ωB97M-V/SMD//B3LYP-D4 with no outer waters predicts that the aqueous conversion of [TaO(C2HO4)(C2O4)(H2O)2] (pentagonal bipyramidal, singlet, ligand bound by 4 carboxyl O, protonated at carboxyl O) to [Ta(C2O4)2(OH)(H2O)2] (pentagonal bipyramidal, singlet, ligand bound by 4 carboxyl O) (balanced by liquid water; ligand, in any protonation state: oxalate) (remark: not checked against measurements) has a standard-state Gibbs free energy change (25 °C) of -5.8 kJ/mol.
r²SCAN+rVV10 gives a polar o-phase (Pca21) ZrO₂ (011) film with 12 layers of metal ions and vacuum on both sides (Ps along c, 1×2 surface mesh, O²⁻ added to and removed from the positive and negative faces respectively, 1 each per 76 Å² cell) (remark: not checked against measurements) a (d_1,2 − d_bulk)/d_bulk for cation planes numbered from the +P face of -16.6 %, a (d_2,3 − d_bulk)/d_bulk for cation planes numbered from the +P face of 4.9 %, a (d_3,4 − d_bulk)/d_bulk for cation planes numbered from the +P face of -2.5 %, a (d_4,5 − d_bulk)/d_bulk for cation planes numbered from the +P face of 0.5 %, a (d_5,6 − d_bulk)/d_bulk for cation planes numbered from the +P face of -0.8 % and a (d_6,7 − d_bulk)/d_bulk for cation planes numbered from the +P face of 0.3 %.
HSE06 on r²SCAN geometries gives a Ga atom (bonded to 4 O; 3.80 Å from the defect) at an O vacancy holding one H (charge -1; as H on metal; the missing O was bonded to 1 Ga and 3 Zn; nearest metals Ga at 1.7 Å, Zn at 2.0 Å, Zn at 2.7 Å, Zn at 3.1 Å and Zn at 3.2 Å) in amorphous In-Ga-Zn-O (In:Ga:Zn = 1:3:6) (remark: such values missed their lab check; a learned potential made the glass; it may ionize in a larger cell; metals trap two of the electrons, and in HSE06 such forms are almost never as stable as charge +1) a ⁷¹Ga quadrupole coupling C_Q (eQV_zz/h) of 15.5 MHz.
ωB97X-D3(BJ) predicts that the transition state of the gas-phase oxidative addition Ru(PhEt) + NH3 → RuH(PhEt)(NH2) (singlet path; PhEt: ethylbenzene) has an imaginary-mode wavenumber (magnitude) of 1200 1/cm and a Σq_Hirshfeld (atoms of reactant 1) of 0.08 e.